Computed values

HSE06 (relaxed in HSE06) run on O-site N dopant in a-Ga₂O₃, O site whose first shell was Ga at 1.86, 1.94, 2.05 and 2.08 Å, electron chemical potential at the CBM, atomic chemical potentials set by ½N₂ and ½O₂ (remark: a learned potential made the glass; not checked against measurements, and a related check on crystals missed; one site in one model) finished: formation energy in charge state +1 = 5.83 eV, formation energy in charge state 0 = 4.71 eV, formation energy in charge state -1 = 3.04 eV
r2SCAN+rVV10//rev-vdW-DF2 run on SiCl₂F(ads) on the mixed Ni–Si termination of NiSi(010) (unit cell edges b < a < c) (remark: the same calculation in rev-vdW-DF2 missed its lab check) finished: formation energy ΔE_f with respect to gaseous HF, SiH₄, HCl and H₂ = -4.13 eV
r2SCAN+rVV10//rev-vdW-DF2 run on Al(N(CH3)2)2Cp adsorbed on Al-terminated RuAl(100) (remark: the same calculation in rev-vdW-DF2 missed its lab check) finished: formation energy E_f with respect to Al(N(CH₃)₂)2Cp(g) = -3.15 eV, E_f (vs. Al(s), CH₄(g), NH₃(g), H₂(g)) = 7.30 eV
RPBE//rev-vdW-DF2 run on CH₂CHCH_ads on rhodium (211) (remark: the same calculation in rev-vdW-DF2 missed its lab check) finished: formation energy (reference species: CH₄(g), H₂(g)) = 3.33 eV
optB88-vdW//rev-vdW-DF2 run on CH₂C(O)CHCC(C)CC_ads on ruthenium (10-11) (remark: the same calculation in rev-vdW-DF2 missed its lab check) finished: formation energy referenced to gas-phase CH₄, H₂O and H₂ = 8.77 eV
hybrid DFT (HSE06) run on an interstitial N2 molecule in amorphous In-Ga-Zn oxide (In:Ga:Zn = 4:2:3), at a site beside a void where it rests at charge 0 as an N2 molecule, with N bonded to In at 2.48 Å, and N bonded to no metal, Fermi level at the conduction band minimum, against N2 gas (remark: a learned potential made the glass; not checked against measurements; without dispersion; one site in one model) finished: formation energy in charge state 0 = 1.33 eV
rev-vdW-DF2 run on CH₂OH on N/Ti-terminated TiN(100) (remark: this method missed its lab check) finished: formation energy referenced to gas-phase CH₄, H₂O and H₂ = 1.20 eV
r2SCAN+rVV10//rev-vdW-DF2 run on MoO₂(C₂H₄)Br_ads on molybdenum (110) (remark: the same calculation in rev-vdW-DF2 missed its lab check) finished: formation energy E_f with respect to solid molybdenum and gaseous HBr, CH₄, H₂O and H₂ = -3.45 eV